First-principles data

CaMg7ScSn [P4/nmm] was studied in DFT-r2SCAN, where its net magnetization equals 0.10 Bohr magnetons per atom.

Al15Ti8NbO40 [Pm] (no spin) was studied in DFT-HSE06, where its mass per unit volume equals 3.85 g/cm^3.

Within PET-OMat, on slabs that it relaxed and DFT didn't, Co5Nb4Sb5 [I-4] (face: (0 0 1)) is found to have a weighted surface energy of the Wulff shape (slabs relaxed by MLIP only) of 1.56 J/m², an area fraction of the dominant facet family in the Wulff shape (slabs relaxed by MLIP only) of 23 %, an equilibrium morphology flatness (slabs optimized with a machine-learning force field alone) of 1, an elongation ratio of the Wulff construction (ML-potential-relaxed slabs, no DFT relaxation) of 1.02, an equilibrium morphology sphericity from slabs optimized solely with a machine learning force field of 0.96 and a percentage of {001} faces in the equilibrium morphology by area, from slabs optimized solely with a machine-learning force field of 3 %.

Co9I25Ni4PdSi13Y26 [R3] was studied in DFT-r2SCAN, where its formation enthalpy equals -1.15 eV/atom.